First-principles data

When K$_{2}$MnGeTe$_{4}$ in #121 is calculated with r2SCAN+rVV10, the quadrupole coupling size (Mn) is 14.3 MHz, the highest NQR line (Mn) is 4.28 MHz, the field gradient Vzz (Ge) is -0.039 ×10²¹ V/m², the field gradient's asymmetry (Ge) is 0.10, the quadrupole coupling size (Ge) is 0.184 MHz and the highest NQR line (Ge) is 0.031 MHz.
We ran DFT-r2SCAN on WRhPt$_{2}$ in #119 and found that its nearest neighbours (Rh–Pt) is 2.76 Å and its nearest neighbours (W–Pt) is 2.76 Å.